DFT results

compound; space group; case; functional; enthalpy of formation [eV atom⁻¹]
Y5.333Sc0.667WO12; R-3; random alloy; DFT-r2SCAN; -3.62